crystal	symmetry	case	theory	average DOS within approximately ±0.2 eV of the Fermi level [states/eV per atom]	average Fermi velocity [10⁵ m/s]
Heusler ZrPd2Al	-	+3% equibiaxial strain in (001), other strain components zero	PBEsol+SOC	0.712	3.874
ZnZrIrNi	F-43m, #216	-	r²SCAN	0.614	4.478